DFT results

tetragonal BaPd₂Sb₂ in P4/mmm by DFT (r2SCAN) → D_calc 7.615 g/cm^3, ⟨dNN⟩ 2.897 angstrom, unit-cell edge length a 4.554 angstrom, c-axis lattice parameter 6.242 angstrom, mean Sb-site bond distance (CN = 5) 2.768 angstrom
orthorhombic Fe₃Mn₂Ni₇ in Pmmm by DFT-PBE → D_calc 8.275 g/cm^3, ⟨dNN⟩ 2.503 angstrom, unit-cell edge length a 3.524 angstrom, lattice parameter b 3.589 angstrom, c-axis lattice parameter 10.92 angstrom, mean Mn-site bond distance (CN = 12) 2.549 angstrom